DFT results

1. Cu2ZnGeTe4 (I-42m), -1.5% uniaxial strain along [001]: GGA-PBEsol min. optical phonon freq. at Γ (imag. as negative) 50.40 cm-1
2. tetragonal MgMnSe2 (P-4m2, no. 115), 1.5 GPa: GGA-PBE magnetic moment per atom 0.00 μB/atom
3. monoclinic K4AgAuSbP (Cm, no. 8): GGA-PBEsol mass density 4.216 g cm⁻³, average nearest-neighbor distance 2.921 Å, cell length a 7.793 Å, b 10.11 Å, lattice constant c 6.141 Å, β (conventional cell) 90.52 degrees
4. CuGaBTe4 (I-4), -2% uniaxial strain along [001]: AM05 DOS near E_F (about ±0.2 eV) 0.398 states/eV per atom, strain energy E_s 1.533 meV atom⁻¹, uniaxial stress (+ tensile, − compressive) -0.785 GPa
5. Cu2Si (P63/mmc), at 6 GPa: r²SCAN+rVV10 calculated energy gap 0.00 eV
6. rutile germania (P42/mnm, no. 136): HSE06@PBE calculated energy gap 2.96 eV; vs observed: band gap 4.68 eV (rutile)
7. orthorhombic CdSn5S6 (Cmm2, no. 35): rVV10 volume 26.2 Å³/atom
8. triclinic PtSn3P2 (P1, no. 1): GGA-PBE DOS near E_F (about ±0.4 eV) 0.167 states/eV per atom
9. rhombohedral HfSiC2 (R3m, no. 160), in the TiSiC2 lattice: GGA-PBE min. optical phonon freq. at Γ (imag. as negative) 103.5 cm-1
10. cubic perovskite magnesium metastannate: GW (G₀W₀@PBEsol) calculated direct band gap 3.231 eV
11. orthorhombic CsPbF2I (Pmmm, no. 47): PET-MAD-S 1.6 (machine-learned potential) volume 31.3 Å³/atom
12. monoclinic SnGeSi4P8 (Pm, no. 6): GGA-PBE volume 22.4 Å³/atom
13. monoclinic Al4SnO8 (C2/m, no. 12): GGA-PBEsol d_min(Al–first shell) 1.762 Å, first-shell Al bond distance (max.) 2.029 Å
14. rhombohedral Ru2Cu3 (R-3m, no. 166), -1.5% (0001) biaxial strain: GGA-PBEsol cell length a 2.586 Å, lattice constant c 31.62 Å, mass density 10.68 g cm⁻³, average nearest-neighbor distance 2.539 Å, d_min(Ru–first shell) 2.572 Å, first-shell Ru bond distance (max.) 2.656 Å
15. tetragonal Th2Al (I4/mcm, no. 140): r²SCAN+SOC volume 28.2 Å³/atom
16. orthorhombic CaIrO3 (calcium iridate) (Cmcm, no. 63), 16 GPa: GGA-PBE spin polarisation of the electronic states near the Fermi level -7.98 %